Q: What does r2SCAN give for cubic MnZr (space group #227)?
A: The V<sub>zz</sub>(Zr) is 7.49 ×10²¹ V/m², the electric field gradient asymmetry η at the zirconium nucleus is 0.84, the absolute value of eQV_zz/h at the zirconium nucleus is 31.9 MHz and the frequency of the uppermost Zr NQR line is 8.65 MHz.

Task: estimate the r2SCAN+rVV10 result for triclinic C<sub>28</sub>H<sub>28</sub>N<sub>2</sub>O<sub>4</sub> (space group #2).
Answer: V<sub>zz</sub>(N) 9.68 ×10²¹ V/m², electric field gradient asymmetry η at the nitrogen nucleus 0.89, absolute value of eQV_zz/h at the nitrogen nucleus 4.79 MHz and frequency of the uppermost N NQR line 4.65 MHz

Q: What does r2SCAN give for cubic Co<sub>2</sub>HgS<sub>4</sub> (space group #227)?
A: The V<sub>zz</sub>(Hg) is 0.00 ×10²¹ V/m², the V<sub>zz</sub>(Co) is -1.03 ×10²¹ V/m², the electric field gradient asymmetry η at the cobalt nucleus is 0.00, the absolute value of eQV_zz/h at the cobalt nucleus is 10.4 MHz, the frequency of the uppermost Co NQR line is 2.23 MHz and the V<sub>zz</sub>(S) is 3.01 ×10²¹ V/m².

Task: estimate the r2SCAN result for LaY2AlO (space group P4/mmm).
Answer: V<sub>zz</sub>(La) -4.76 ×10²¹ V/m², electric field gradient asymmetry η at the lanthanum nucleus 0.00, absolute value of eQV_zz/h at the lanthanum nucleus 23.7 MHz, frequency of the uppermost La NQR line 5.08 MHz, V<sub>zz</sub>(Y) -6.31 ×10²¹ V/m² and electric field gradient asymmetry η at the yttrium nucleus 0.12

Q: What does r2SCAN give for tetragonal Cu<sub>4</sub>Ca<sub>2</sub>GeP<sub>3</sub> (space group #115)?
A: The V<sub>zz</sub>(Ca) is 1.11 ×10²¹ V/m², the electric field gradient asymmetry η at the calcium nucleus is 0.43, the absolute value of eQV_zz/h at the calcium nucleus is 1.09 MHz, the frequency of the uppermost Ca NQR line is 0.230 MHz, the V<sub>zz</sub>(Ge) is -18.6 ×10²¹ V/m² and the electric field gradient asymmetry η at the germanium nucleus is 0.00.

Task: estimate the r2SCAN result for hexagonal Fe<sub>3</sub>Ti<sub>2</sub>Si (space group #194).
Answer: V<sub>zz</sub>(Ti) -1.32 ×10²¹ V/m², electric field gradient asymmetry η at the titanium nucleus 0.00, absolute value of eQV_zz/h at the titanium nucleus 7.91 MHz, frequency of the uppermost Ti NQR line 1.69 MHz, V<sub>zz</sub>(Fe) -5.13 ×10²¹ V/m² and electric field gradient asymmetry η at the iron nucleus 0.11

Task: estimate the r2SCAN+U result for trigonal MoBaRbF<sub>6</sub> (space group #163).
Answer: V<sub>zz</sub>(F) 6.86 ×10²¹ V/m² and electric field gradient asymmetry η at the fluorine nucleus 0.17

Q: What does r2SCAN give for Y2Pd4ZnGe3 (space group P-4m2)?
A: The V<sub>zz</sub>(Y) is 2.40 ×10²¹ V/m², the electric field gradient asymmetry η at the yttrium nucleus is 0.66, the V<sub>zz</sub>(Zn) is -1.09 ×10²¹ V/m², the electric field gradient asymmetry η at the zinc nucleus is 0.00, the absolute value of eQV_zz/h at the zinc nucleus is 3.21 MHz and the frequency of the uppermost Zn NQR line is 0.964 MHz.